Computed values

* Co2 Pd1 (P-3m1, #164), +1.5% biaxial strain in the (0001) plane: SCAN density of states within about 0.2 eV of the Fermi energy 0.759 states/eV per atom, mean carrier speed at the Fermi energy 4.043 10⁵ m/s, spin polarisation of the electronic states near the Fermi level -64.88 %, maximum atom-resolved spin moment 1.944 μ_B
* hafnium germanate (Cmmm, #65): DFT-PBEsol total (electronic + ionic) dielectric constant 20.4